Computed values

α-As2Se3, Ar_i defect by DFT-HSE06 -> nearest-neighbor Ar-Se distance (charge state 0) 3.01 Å, nearest-neighbor Ar-As distance (charge state -2) 2.91 Å